Formula, Space group, Functional, Remark, Formation energy [eV/atom]
NiPdV4, Cmmm, GGA-PBEsol, -, -0.16
PdPtGeSi, Pmc21, MACE-MPA-0 (machine-learned potential), -, -0.52
AgAu3Bi4Sr4, Cm, r2SCAN meta-GGA, -, -0.81
copper antimony ditelluride, Pnma, r2SCAN+SOC, doubtful: it includes the strain energy of another functional's geometry, -0.09